According to r2SCAN, Nb₂Ru₃Co (R3̄m) (fixed Nb₂Fe₃Co cell) has an average nearest-neighbor distance of 2.558 angstrom and an average distance from the Ru site to its 6 nearest neighbors of 2.438 angstrom.